Simulation summary

Q: What does r2SCAN give for Cu3VSe2S2 (Cmm2)?
A: The calculated energy gap is 1.04 eV.